Computed values

Sn3PbCl8 (Cm)
functional: PBEsol
electron effective mass: 0.64 m_e

Ag2LiRhH6 (P-3m1)
functional: r2SCAN
electron effective mass: 0.48 m_e

CsLiMnTe2 (I-4m2)
functional: LAK
remark: not the ground state
electron effective mass: 1.03 m_e

ordered CaSn0.5Ge0.5P2 (I-4)
functional: LDA
electron effective mass: 1.26 m_e

Cs2La2ZnCdSe6 (Amm2)
functional: r2SCAN+D4
electron effective mass: 0.32 m_e

InAl2P2As (Cm)
functional: MS-B86bl
remark: doubtful
electron effective mass: 0.34 m_e

NaCu2PSe2S2 (Fmm2)
functional: PBEsol+U
electron effective mass: 0.22 m_e

CaB2GeO6 (R-3)
functional: r2SCAN+rVV10
electron effective mass: 1.28 m_e